{"formula": "TiRh5Si", "sg": "P4/mmm, tetragonal", "xc": "DFT-r2SCAN", "volume per atom [A^3/atom]": 14.2}
{"formula": "Mo6Fe7", "sg": "R-3m, rhombohedral", "xc": "DFT-r2SCAN", "volume per atom [A^3/atom]": 13.3}
{"formula": "Na2NpO2Br4", "sg": "C2/m, monoclinic", "xc": "r2SCAN+rVV10", "volume per atom [A^3/atom]": 25.4}
{"formula": "Cs2RbMnCl6", "sg": "I4/mmm, tetragonal", "xc": "r2SCAN+U+rVV10", "volume per atom [A^3/atom]": 31.9}
{"formula": "K4Rh3IrSe8", "sg": "R-3m", "xc": "DFT-r2SCAN", "volume per atom [A^3/atom]": 22.9}
{"formula": "Ag3In3SnS8", "sg": "R-3m, rhombohedral", "xc": "DFT-r2SCAN", "volume per atom [A^3/atom]": 21.1}
{"formula": "YFe2I8", "sg": "C2/m", "xc": "r2SCAN+U+rVV10", "volume per atom [A^3/atom]": 47.0}
{"formula": "GdPdIn2", "sg": "Cmcm, orthorhombic", "xc": "DFT-r2SCAN", "volume per atom [A^3/atom]": 22.3}
{"formula": "LaNiZnGe2", "sg": "P4/nmm, tetragonal", "xc": "DFT-r2SCAN", "volume per atom [A^3/atom]": 18.2}
{"formula": "Pd5RhSe12", "sg": "C2/m, monoclinic", "xc": "r2SCAN+rVV10", "volume per atom [A^3/atom]": 20.7}
{"formula": "CdZnPdF6", "sg": "P-31c", "xc": "DFT-r2SCAN", "volume per atom [A^3/atom]": 13.4}
{"formula": "C32H26O2", "sg": "P-1", "xc": "r2SCAN+rVV10", "volume per atom [A^3/atom]": 9.2}
{"formula": "Sr2CaPd6Pt3", "sg": "R-3m", "xc": "DFT-r2SCAN", "volume per atom [A^3/atom]": 19.0}
{"formula": "C15H19NO3S", "sg": "P-1, triclinic", "xc": "r2SCAN+rVV10", "volume per atom [A^3/atom]": 8.6}
{"formula": "BiMnSn2Se5", "sg": "Cmc21", "xc": "r2SCAN+rVV10", "volume per atom [A^3/atom]": 26.8}
{"formula": "SrCaBi3", "sg": "Pnna, orthorhombic", "xc": "r2SCAN+rVV10", "volume per atom [A^3/atom]": 33.2}
{"formula": "Ba2Pd4AuGa3", "sg": "P-4m2, tetragonal", "xc": "DFT-r2SCAN", "volume per atom [A^3/atom]": 21.6}
{"formula": "La2MnRh4Ge3", "sg": "P-4m2, tetragonal", "xc": "DFT-r2SCAN", "volume per atom [A^3/atom]": 18.6}
{"formula": "AcAg2BS4", "sg": "I222", "xc": "DFT-r2SCAN", "volume per atom [A^3/atom]": 20.2}
{"formula": "SrCa14La", "sg": "P4/mmm, tetragonal", "xc": "DFT-r2SCAN", "volume per atom [A^3/atom]": 43.8}
{"formula": "SrIrSb2", "sg": "Cmcm, orthorhombic", "xc": "r2SCAN+rVV10", "volume per atom [A^3/atom]": 25.7}
{"formula": "AgGa4Al7", "sg": "P-3m1, trigonal", "xc": "DFT-r2SCAN", "volume per atom [A^3/atom]": 16.4}
{"formula": "YPd2Al5", "sg": "Immm", "xc": "DFT-r2SCAN", "volume per atom [A^3/atom]": 17.7}
{"formula": "Co2ZnB", "sg": "C2/m, monoclinic", "xc": "DFT-r2SCAN", "volume per atom [A^3/atom]": 9.9}